Within RPBE, NSc (space group Fm-3m) (sheared along [11-2] on (111), cell otherwise free to relax) (remark: the same calculation in r2SCAN missed its lab check; in r2SCAN an instability sets in before the peak) is found to have an ideal shear strength (first peak of the true stress) of 35.4 GPa.